Crystal  Space group  Case  Functional  Remark  Result
orthorhombic YCoSi2  Cmcm, no. 63  (100) top surface, current in that plane and perpendicular to [001], single crystal with fully diffuse surfaces  r2SCAN + a Boltzmann size-effect model  not checked against measurements; its bulk resistivity comes from a calculation that missed its lab check  ρ(295 K) of a square wire, w = h = 5 nm 160 μΩ·cm; ρ(295 K) of a square wire, w = h = 10 nm 115 μΩ·cm; ρ(295 K) of a square wire, w = h = 20 nm 93.3 μΩ·cm
orthorhombic LuAlSi  Cmcm, no. 63  (101) top surface, current in that plane and perpendicular to [10-1], single crystal with fully diffuse surfaces  r2SCAN + a Boltzmann size-effect model  not checked against measurements; its bulk resistivity comes from a calculation that missed its lab check  ρ(295 K) of a square wire, w = h = 5 nm 99.0 μΩ·cm; ρ(295 K) of a square wire, w = h = 10 nm 61.8 μΩ·cm; ρ(295 K) of a square wire, w = h = 20 nm 43.1 μΩ·cm
D1a WNi4  -  averaged over orientations, single crystal with fully diffuse surfaces  PBEsol + a Boltzmann size-effect model  not checked against measurements; its bulk resistivity comes from a calculation that missed its lab check  ρ(295 K) of a square wire, w = h = 5 nm 53.2 μΩ·cm; ρ(295 K) of a square wire, w = h = 10 nm 40.0 μΩ·cm; ρ(295 K) of a square wire, w = h = 20 nm 33.5 μΩ·cm; ρ(295 K) of a square wire, w = h = 50 nm 29.8 μΩ·cm
orthorhombic CaAg2  Imma, no. 74  (010) top surface, current in that plane and perpendicular to [100], single crystal with fully diffuse surfaces  r2SCAN + a Boltzmann size-effect model  not checked against measurements; its bulk resistivity comes from a calculation that missed its lab check  ρ(295 K) of a square wire, w = h = 5 nm 37.6 μΩ·cm; ρ(295 K) of a square wire, w = h = 10 nm 23.1 μΩ·cm; ρ(295 K) of a square wire, w = h = 20 nm 15.5 μΩ·cm